{"compound": "RbCsO2Cl", "space_group": "Cm, monoclinic", "method": "r²SCAN", "calculated bandgap energy [eV]": 0.00}
{"compound": "NiTi2ZrSi4", "space_group": "Pm, monoclinic", "system": "W dopant on a Ti site (W_Ti) (4-fold site), 12.5% W substitution", "method": "r²SCAN", "cell length a [Å]": 5.094, "lattice parameter b [Å]": 3.677, "lattice parameter c [Å]": 6.319, "⟨d⟩ from the doped site to its 4 NNs [Å]": 2.562, "relative change in mean atomic volume [%]": -0.517}